Task: estimate the DFT (r2SCAN) result for an Ag3Te(111) slab in No. 221 (9.8-Å-thick slab).
Answer: mean nearest-neighbour distance 2.919 Å, distance between the top and bottom atomic planes of the slab 8.052 Å and shortest interatomic distance d_min 2.842 Å

Task: estimate the DFT (r2SCAN) result for the (100) surface of HfFe4Ge2 in P42/mnm (3.5 Å film).
Answer: mean nearest-neighbour distance 2.342 Å, distance between the top and bottom atomic planes of the slab 2.516 Å and shortest interatomic distance d_min 2.251 Å